| Crystal | Symmetry | Theory | Result |
|---|---|---|---|
| monoclinic Ge4Pb6S5Se4Te | Pm | r2SCAN meta-GGA | calculated lowest direct band-gap energy E_dir 0.591 eV |
| tetragonal GeIrRhSc3 | I4/mmm | GGA-PBEsol | atomic volume 17 Å³ per atom |